First-principles data

We ran GLLB-SC on ordered Si$_{0.5}$Ge$_{0.5}$ in C2/m ((100) biaxial strain, ε$_∥$ = +1.5%, ε$_⊥$ = 0) and found that its hole effective mass (harmonic mean over directions) is 0.133 m_0.
When C1 Si1 in P3m1 (+3% equibiaxial strain in (10-10)) is calculated with GFN1-xTB (tight binding), the hole effective mass (harmonic mean over directions) is 0.895 m_0, the strain-induced change in total energy is 27.44 meV/atom and the mean in-plane stress (negative in compression) is 12.47 GPa. Measurements on unstrained C1 Si1 (phase not stated) find a hole mass of 1 m_e (mean value).
We ran LDA on Al3 As2 P1 in Imm2 and found that its hole effective mass (harmonic mean over directions) is 0.265 m_0.
When Ge1 O7 Si1 Y2 in Cm ((010) biaxial strain, ε$_∥$ = +1.5%, ε$_⊥$ = 0) is calculated with PBE (remark: doubtful), the hole effective mass (harmonic mean over directions) is 2.622 m_0.